Simulation summary

| Compound | System | Method | Remark | Ionization potential [eV] |
|---|---|---|---|---|
| O₂PbSn | 2D slab, uniaxial strain of +0.75% parallel to the shortest primitive vector | DFT-HSE06 | doubtful: the step to a band edge, which was taken from another method's bands, may not hold here | 6.34 |
| HfS₂ | 2D slab | DFT-PBEsol | - | 6.43 |
| GeS₂Sn | 2D slab, uniaxially strained in-plane by +0.75%, normal to a shortest lattice vector | DFT (LDA) | - | 5.12 |
| AlN | 2D slab, +0.8% equibiaxial in-plane strain | rev-vdW-DF2 | - | 5.47 |
| GeSb₂Te₄ | 2D slab, uniaxial strain of +2% parallel to the shortest primitive vector | HSE06@PBE | - | 5.17 |
| BiHgSSe₂ | 2D slab | PW91 | - | 5.32 |
| HfZrSe4 | sheet, -3% uniaxial strain along a shortest lattice vector | DFT-PBEsol | - | 5.26 |
| BiS₆Sb₃ | 2D slab | PBE0@PBE | doubtful | 6.71 |
| InSe | 2D slab | DFT-r2SCAN | - | 6.23 |
| AsSSbTe₂ | 2D slab | DFT (LDA) | doubtful | 5.95 |
| BiS₃Sb | 2D slab | DFT (LDA) | doubtful | 6.25 |
| TiPt2S2Se4 | sheet, +1% uniaxial strain along a shortest lattice vector | DFT-r2SCAN | doubtful | 5.87 |
| BiSb₃Se₄Te₂ | 2D slab, -1.6% equibiaxial in-plane strain | r2SCAN+rVV10 | - | 5.73 |
| PdTe₂ | 2D slab | LDA+SOC | - | 5.36 |
| GeSe | 2D slab | DFT-PBEsol | - | 4.29 |
| HfSe₆Ti₂ | 2D slab, at the lattice parameters of HfZr₂Se₆ | DFT-HSE06 | - | 5.95 |
| Cd₃Cl₅I | 2D slab | RPBE | doubtful | 7.05 |
| Sb₄Se₃Te₃ | 2D slab | DFT-HSE06 | doubtful | 5.26 |
| SnTe | 2D slab | DFT-PBE | - | 4.26 |
| MnBi2Te4 | sheet | DFT-PBEsol | - | 4.71 |
| MoSSe | 2D slab, +1.2% equibiaxial in-plane strain | DFT-PBEsol | - | 5.65 |
| As | 2D slab | DFT-PBE | - | 4.63 |
| Bi₄GeSnTe₈ | 2D slab | DFT-PBEsol | - | 4.95 |
| CaH₂O₂ | 2D slab, +1.5% equibiaxial in-plane strain | DFT-PBE | - | 4.92 |